Calculated properties

ordered Ti3In0.25Ga0.75 (space group No. 47) by DFT-r2SCAN → 11 component of the elastic stiffness tensor in Voigt notation 203 GPa, 12 component of the elastic stiffness tensor in Voigt notation 61.5 GPa, 13 component of the elastic stiffness tensor in Voigt notation 68.0 GPa, 22 component of the elastic stiffness tensor in Voigt notation 210 GPa, 23 component of the elastic stiffness tensor in Voigt notation 66.9 GPa, 33 component of the elastic stiffness tensor in Voigt notation 215 GPa
Pd8Ga2As (space group No. 12) by DFT-r2SCAN → 11 component of the elastic stiffness tensor in Voigt notation 168 GPa, 12 component of the elastic stiffness tensor in Voigt notation 131 GPa, 13 component of the elastic stiffness tensor in Voigt notation 137 GPa, 22 component of the elastic stiffness tensor in Voigt notation 231 GPa, 23 component of the elastic stiffness tensor in Voigt notation 145 GPa, 33 component of the elastic stiffness tensor in Voigt notation 213 GPa
NaFe(SO4)2 (space group C2/m) by r2SCAN+U → 11 component of the elastic stiffness tensor in Voigt notation 95.0 GPa, 12 component of the elastic stiffness tensor in Voigt notation 40.3 GPa, 13 component of the elastic stiffness tensor in Voigt notation 12.8 GPa, 22 component of the elastic stiffness tensor in Voigt notation 176 GPa, 23 component of the elastic stiffness tensor in Voigt notation 28.0 GPa, 33 component of the elastic stiffness tensor in Voigt notation 47.9 GPa
RhPdIn2 (space group P4/mmm) by DFT-r2SCAN → 11 component of the elastic stiffness tensor in Voigt notation 167 GPa, 12 component of the elastic stiffness tensor in Voigt notation 147 GPa, 13 component of the elastic stiffness tensor in Voigt notation 145 GPa, 33 component of the elastic stiffness tensor in Voigt notation 160 GPa, 44 component of the elastic stiffness tensor in Voigt notation 70.7 GPa, 66 component of the elastic stiffness tensor in Voigt notation 62.2 GPa
LaMgNi8B2 (space group P6/mmm) by DFT-r2SCAN → 11 component of the elastic stiffness tensor in Voigt notation 244 GPa, 12 component of the elastic stiffness tensor in Voigt notation 122 GPa, 13 component of the elastic stiffness tensor in Voigt notation 103 GPa, 33 component of the elastic stiffness tensor in Voigt notation 317 GPa, 44 component of the elastic stiffness tensor in Voigt notation 76.4 GPa
Al(SeO4)F (space group C2/c) by DFT-r2SCAN → 11 component of the elastic stiffness tensor in Voigt notation 96.5 GPa, 12 component of the elastic stiffness tensor in Voigt notation 61.9 GPa, 13 component of the elastic stiffness tensor in Voigt notation 47.1 GPa, 22 component of the elastic stiffness tensor in Voigt notation 152 GPa, 23 component of the elastic stiffness tensor in Voigt notation 43.7 GPa, 33 component of the elastic stiffness tensor in Voigt notation 188 GPa
Rh2ZnAl (space group No. 225) by DFT-r2SCAN → 11 component of the elastic stiffness tensor in Voigt notation 329 GPa, 12 component of the elastic stiffness tensor in Voigt notation 148 GPa, 44 component of the elastic stiffness tensor in Voigt notation 118 GPa
Rh2AuAl8 (space group C2/m) by DFT-r2SCAN → 11 component of the elastic stiffness tensor in Voigt notation 231 GPa, 12 component of the elastic stiffness tensor in Voigt notation 81.7 GPa, 13 component of the elastic stiffness tensor in Voigt notation 94.4 GPa, 22 component of the elastic stiffness tensor in Voigt notation 208 GPa, 23 component of the elastic stiffness tensor in Voigt notation 87.5 GPa, 33 component of the elastic stiffness tensor in Voigt notation 242 GPa
CaY3Al2 (space group No. 51) by DFT-r2SCAN → 44 component of the elastic stiffness tensor in Voigt notation 28.6 GPa, 55 component of the elastic stiffness tensor in Voigt notation 39.6 GPa, 66 component of the elastic stiffness tensor in Voigt notation 39.9 GPa
SrRuGa3 (space group No. 12) by DFT-r2SCAN → 11 component of the elastic stiffness tensor in Voigt notation 135 GPa, 12 component of the elastic stiffness tensor in Voigt notation 52.4 GPa, 13 component of the elastic stiffness tensor in Voigt notation 61.0 GPa, 22 component of the elastic stiffness tensor in Voigt notation 159 GPa, 23 component of the elastic stiffness tensor in Voigt notation 44.6 GPa, 33 component of the elastic stiffness tensor in Voigt notation 180 GPa
Ta2VSb (space group No. 40) by DFT-r2SCAN → 11 component of the elastic stiffness tensor in Voigt notation 360 GPa, 12 component of the elastic stiffness tensor in Voigt notation 106 GPa, 13 component of the elastic stiffness tensor in Voigt notation 103 GPa, 22 component of the elastic stiffness tensor in Voigt notation 313 GPa, 23 component of the elastic stiffness tensor in Voigt notation 167 GPa, 33 component of the elastic stiffness tensor in Voigt notation 309 GPa
cuspidine-type Nd4Ga2O9 by DFT-r2SCAN → 44 component of the elastic stiffness tensor in Voigt notation 56.4 GPa, 55 component of the elastic stiffness tensor in Voigt notation 53.2 GPa, 66 component of the elastic stiffness tensor in Voigt notation 54.9 GPa, 15 component of the elastic stiffness tensor in Voigt notation 3.7 GPa, 25 component of the elastic stiffness tensor in Voigt notation -3.1 GPa, 35 component of the elastic stiffness tensor in Voigt notation 3.4 GPa
C5H6N2O5 (space group No. 2) by r2SCAN+rVV10 → 24 component of the elastic stiffness tensor in Voigt notation -14.2 GPa, 25 component of the elastic stiffness tensor in Voigt notation 10.7 GPa, 26 component of the elastic stiffness tensor in Voigt notation -12.1 GPa, 34 component of the elastic stiffness tensor in Voigt notation -21.3 GPa, 35 component of the elastic stiffness tensor in Voigt notation -4.6 GPa, 36 component of the elastic stiffness tensor in Voigt notation -9.4 GPa
Ti3In5 (space group No. 47) by DFT-r2SCAN → 44 component of the elastic stiffness tensor in Voigt notation 54.5 GPa, 55 component of the elastic stiffness tensor in Voigt notation 54.5 GPa, 66 component of the elastic stiffness tensor in Voigt notation 62.6 GPa
LaIn7 (space group No. 225) by DFT-r2SCAN → 11 component of the elastic stiffness tensor in Voigt notation 62.4 GPa, 12 component of the elastic stiffness tensor in Voigt notation 38.1 GPa, 44 component of the elastic stiffness tensor in Voigt notation 20.8 GPa
Sc4CoNi (space group No. 15) by DFT-r2SCAN (remark: elastically unstable) → 11 component of the elastic stiffness tensor in Voigt notation 125 GPa, 12 component of the elastic stiffness tensor in Voigt notation 35.2 GPa, 13 component of the elastic stiffness tensor in Voigt notation 41.0 GPa, 22 component of the elastic stiffness tensor in Voigt notation 114 GPa, 23 component of the elastic stiffness tensor in Voigt notation 44.3 GPa, 33 component of the elastic stiffness tensor in Voigt notation 146 GPa
Sr6PN2F3 (space group No. 12) by DFT-r2SCAN → 11 component of the elastic stiffness tensor in Voigt notation 112 GPa, 12 component of the elastic stiffness tensor in Voigt notation 24.2 GPa, 13 component of the elastic stiffness tensor in Voigt notation 26.1 GPa, 22 component of the elastic stiffness tensor in Voigt notation 77.7 GPa, 23 component of the elastic stiffness tensor in Voigt notation 14.5 GPa, 33 component of the elastic stiffness tensor in Voigt notation 65.5 GPa
HfTaNbIr (space group No. 216) by DFT-r2SCAN → 11 component of the elastic stiffness tensor in Voigt notation 342 GPa, 12 component of the elastic stiffness tensor in Voigt notation 149 GPa, 44 component of the elastic stiffness tensor in Voigt notation 70.6 GPa
Y2Ni3Cu4 (space group Fmmm) by DFT-r2SCAN (remark: elastically unstable) → 11 component of the elastic stiffness tensor in Voigt notation 208 GPa, 12 component of the elastic stiffness tensor in Voigt notation 98.2 GPa, 13 component of the elastic stiffness tensor in Voigt notation 66.7 GPa, 22 component of the elastic stiffness tensor in Voigt notation 186 GPa, 23 component of the elastic stiffness tensor in Voigt notation 79.3 GPa, 33 component of the elastic stiffness tensor in Voigt notation 226 GPa
Cu3Ge (space group No. 221) by DFT-r2SCAN → 11 component of the elastic stiffness tensor in Voigt notation 195 GPa, 12 component of the elastic stiffness tensor in Voigt notation 118 GPa, 44 component of the elastic stiffness tensor in Voigt notation 61.2 GPa
Tl2Cu3(SeO3)6 (space group P-1) by DFT-r2SCAN → 45 component of the elastic stiffness tensor in Voigt notation 2.1 GPa, 46 component of the elastic stiffness tensor in Voigt notation 0.7 GPa, 56 component of the elastic stiffness tensor in Voigt notation -3.0 GPa
GdIrSi (space group No. 62) by DFT-r2SCAN → 44 component of the elastic stiffness tensor in Voigt notation 98.7 GPa, 55 component of the elastic stiffness tensor in Voigt notation 80.3 GPa, 66 component of the elastic stiffness tensor in Voigt notation 87.9 GPa
LaScSi (space group No. 139) by DFT-r2SCAN → 11 component of the elastic stiffness tensor in Voigt notation 118 GPa, 12 component of the elastic stiffness tensor in Voigt notation 43.6 GPa, 13 component of the elastic stiffness tensor in Voigt notation 34.3 GPa, 33 component of the elastic stiffness tensor in Voigt notation 125 GPa, 44 component of the elastic stiffness tensor in Voigt notation 36.9 GPa, 66 component of the elastic stiffness tensor in Voigt notation 63.9 GPa
BaAuZn2Sn (space group I4mm) by DFT-r2SCAN → 11 component of the elastic stiffness tensor in Voigt notation 108 GPa, 12 component of the elastic stiffness tensor in Voigt notation 21.4 GPa, 13 component of the elastic stiffness tensor in Voigt notation 47.7 GPa, 33 component of the elastic stiffness tensor in Voigt notation 82.9 GPa, 44 component of the elastic stiffness tensor in Voigt notation 27.5 GPa, 66 component of the elastic stiffness tensor in Voigt notation 18.8 GPa